[rev-vdW-DF2] substitutional Mg at the Rh site 0.2 Å below the Al/Rh-terminated RhAl(110) surface, Mg displaced from the lattice site after relaxation: z(Mg) − z(top atoms of clean surface) = 0.77 angstrom, off-centre displacement of the magnesium atom = 0.96 angstrom, nearest-neighbor Mg–Al distance = 2.82 angstrom, nearest-neighbor Mg–Rh distance = 3.00 angstrom, q_Bader(Mg) = 1.25 e, largest host-lattice atomic displacement u_max = 0.16 angstrom
[HSE06 on r²SCAN+rVV10 geometries] polar orthorhombic (Pca21) Hf0.5Zr0.5O2, (011) film at +1% biaxial strain, one quasi-random Hf16Zr16O64 cell (remark: not checked against measurements): theoretical bandgap energy = 5.69 eV
[DFT (PBEsol)] amorphous SiO2 with a surface OH density of 4.1 nm⁻², band of the torsion of OH bonded to Si (one mode per cell) at the reacting site before the step O-H* + SiMe2(NMe2)2 → O-SiMe(NMe2)2* + CH4, 1.5 nm² surface cell (remark: not checked against measurements; one small patch, and a learned potential made the glass; less sure, as it couples to atoms that were held): IIR per cell (E ⊥ surface) = 9.4 km/mol
[HSE06 on r²SCAN geometries] In-Ga-Zn oxide (amorphous, 1:1:2 metal atomic ratio), Zn atom (bonded to 4 O; 2.83 Å from the defect) at an O vacancy holding one H (charge +1; as H on metal; the missing O was bonded to 1 In and 2 Zn; nearest metals Zn at 1.8 Å, In at 2.0 Å, Zn at 2.8 Å, Zn at 2.9 Å and Zn at 3.0 Å) (remark: such values missed their lab check; a learned potential made the glass; the sign means little, as η is near 1): ⁶⁷Zn quadrupole coupling constant (C_Q) = -35.1 MHz
[PBE0-D3(BJ)] gas-phase reaction InMe2(NEt2) → InHMe2 + EtN=CHMe: modulus of the imaginary harmonic frequency of the transition structure = 716 cm⁻¹, breaking C-H bond length in the transition state = 1.684 angstrom, breaking In-N bond length in the transition state = 2.313 angstrom, dTS(In-H), forming bond = 1.904 angstrom
[rev-vdW-DF2] reaction Ni(EtCp)2* + H* → Ni(EtCp)* + EtCpH* on Si-terminated NiSi2(111), EtCpH: 1-ethylcyclopentadiene (remark: this method puts whole depositions too far uphill): reaction energy with each species adsorbed separately = -2.08 eV
[r²SCAN ΔSCF on r²SCAN+rVV10 geometries] pristine ruthenium (0001) substrate, surface Ru atom (bonded to 9 Ru, and to 2 C of the adsorbate; 0.1 Å above the adsorbate-free surface's top heavy atom) beside the adsorbed product of the step Pt(MeCp)Me3 → C9H15Pt* + H* (Pt(MeCp)Me3 dissociates at a C-H bond of the ring's methyl), areal coverage of 0.99 per square nanometer (remark: its lab check passed, but had no case like this; the product may have lower forms): Ru 3d5/2 binding energy (referenced to the Fermi level, calibrated to one measured line) = 279.65 eV, Ru 3d5/2 binding energy shift relative to the substrate peak = -0.34 eV, ΔBE_initial(Ru 3d5/2) vs. substrate peak = -0.34 eV, final-state contribution to the Ru 3d5/2 core-level shift relative to the substrate peak = 0.00 eV
[LC-ωPBE-D3(BJ)/SMD//B3LYP-D4] the aqueous cleavage of the Ge-H bond of Ge(GeH3)2(SiH3)-H (a cluster model of SiGe) by HF, 3 further explicit waters, etchant at 1 mol/L, direct path with no adduct (remark: this method missed its lab check): reactant-complex free energy at 25 °C, referenced to the free reactants = 26.5 kJ/mol, free energy change at 25 °C from the separate reactants to the transition state for Ge-F bond making, Ge-H bond breaking and H transfer = 149.3 kJ/mol, Gibbs energy ΔG of the post-reactive complex relative to the reactants at infinite separation (25 °C) = 29.1 kJ/mol
[r²SCAN+rVV10] InMe3 adsorbed on bare monoclinic ZrO2(-111), not dissociated, surface concentration 0.75E14 cm-2 (remark: not checked against measurements): E_ads (negative for stable adsorption) = -1.51 eV
[HSE06 on r²SCAN geometries] amorphous GaZnO_x (Ga/Zn = 1/1), Zn atom (bonded to 4 O at 1.90 to 2.07 Å), no defects, quench #1 (remark: such values missed their lab check; a learned potential made the glass): ⁶⁷Zn quadrupole coupling constant (C_Q) = -26.3 MHz
[r2SCAN meta-GGA] amorphous Ga2O3, O vacancy (charge +1; the missing O was bonded to 3 Ga; nearest metals Ga at 1.7 Å, Ga at 2.3 Å, Ga at 3.1 Å, Ga at 3.3 Å and Ga at 3.6 Å) (remark: not checked against measurements; a learned potential made the glass; this form is never the stable one in HSE06): root-mean-square width of the entire electron spin resonance spectrum arising from indium, gallium and hydrogen hyperfine interactions = 164.3 mT, second-moment width √M2 of the full In, Ga and H ESR hyperfine envelope omitting the nucleus with the largest share of M2 = 3.6 mT, PR_spin (fraction of cell, ≈180 atoms) = 0.019
[HSE06 hybrid DFT] Ti-doped m-HfO2 (P21/c), 18.8 cat% Ti, σ = 0, single SQS configuration, Hf26Ti6O64 (remark: not checked against measurements): mean high-frequency relative permittivity = 4.52